Computed values

Task: estimate the DFT (r2SCAN) result for ScSeS(001) (C2/m, no. 12) (thickness t = 10.1 Å).
Answer: E_vac − E_CBM 4.13 eV

Q: What does rev-vdW-DF2 give for CaMgS2(001) (Cmcm, no. 63) (thickness t = 13.7 Å)?
A: The E_vac − E_CBM is 2.43 eV.

Task: estimate the DFT-PBEsol result for KLiS(100) (P4/nmm, no. 129) (thickness t = 4.3 Å).
Answer: E_vac − E_CBM 1.11 eV

Q: What does DFT-PBEsol give for SrCaNI(11-20) (R-3m, no. 166) (thickness t = 3.9 Å)?
A: The E_vac − E_CBM is 1.87 eV.

Q: What does N12 give for the (100) surface of Cu2GeS3 (Imm2) (3.7 Å film)?
A: The E_vac − E_CBM is 3.79 eV.

Task: estimate the optPBE-vdW result for a sheet of Mg2MnI6.
Answer: E_vac − E_CBM 4.31 eV

Q: What does DFT (r2SCAN) give for the (010) surface of Sc2S3 (C2/c) (10.8 Å film)?
A: The E_vac − E_CBM is 4.12 eV.

Task: estimate the r²SCAN+D3(BJ) result for a sheet of Hf2Zr3Se7Te3 (Cm, no. 8) (layer count 2).
Answer: E_vac − E_CBM 5.03 eV

Q: What does TASK give for the (100) surface of GeO2 (Pna21) (5.2 Å film)?
A: The E_vac − E_CBM is 3.18 eV.

Task: estimate the DFT-PBEsol result for the (11-20) surface of Li2BaCaP2 (P-3m1) (4.4 Å film).
Answer: E_vac − E_CBM 2.29 eV

Task: estimate the HSE06+D3 result for a sheet of InSiTe3 (P-31m, no. 162) (layer count 2).
Answer: E_vac − E_CBM 4.33 eV

Q: What does HLE16 give for MgHg2Te3(010) (Imm2, no. 44) (thickness t = 13.8 Å)?
A: The E_vac − E_CBM is 5.36 eV.

Task: estimate the DFT-PBEsol result for YAsSe(010) (Pnma, no. 62) (thickness t = 7.7 Å).
Answer: E_vac − E_CBM 4.70 eV

Q: What does N12 give for MgGa2SiN4(100) (I-42m, no. 121) (thickness t = 9.1 Å)?
A: The E_vac − E_CBM is 5.55 eV.

Q: What does optB88-vdW give for the (100) surface of SnHg3S4 (I-42m) (12.0 Å film)?
A: The E_vac − E_CBM is 4.20 eV.

Task: estimate the HSE12 result for LaFeF6(001) (Fm-3m, no. 225) (thickness t = 12.8 Å).
Answer: E_vac − E_CBM 4.72 eV

Task: estimate the hybrid DFT (HSE06) result for MgHg2SSe2(010) (Cmc21, no. 36) (thickness t = 3.6 Å).
Answer: E_vac − E_CBM 3.72 eV

Q: What does mBEEF give for Rb2TeCl6(101) (I4/m, no. 87) (thickness t = 5.9 Å)?
A: The E_vac − E_CBM is 3.51 eV.

Task: estimate the r²SCAN+D3(BJ)-ATM result for scheelite-type ScVO4(001) (I41/a, no. 88) (thickness t = 7.9 Å).
Answer: E_vac − E_CBM 5.37 eV

Task: estimate the hybrid DFT (HSE06) result for a (100) film of Ba2Cu2O3 (about 13 Å thick (on the ordered crystal's own axes)).
Answer: E_vac − E_CBM 1.20 eV

Q: What does HLE16 give for the (001) surface of LuPO4 (I41/a) (11.0 Å film)?
A: The E_vac − E_CBM is 2.85 eV.

Task: estimate the HSE12s result for K2CdSnS4(001) (I-42m, no. 121) (thickness t = 13.4 Å).
Answer: E_vac − E_CBM 5.34 eV

Q: What does DFT (LDA) give for the (110) surface of La2Se3 (P21/m) (11.3 Å film)?
A: The E_vac − E_CBM is 4.48 eV.

Q: What does hybrid DFT (HSE06) give for a sheet of UO2F2?
A: The E_vac − E_CBM is 5.35 eV.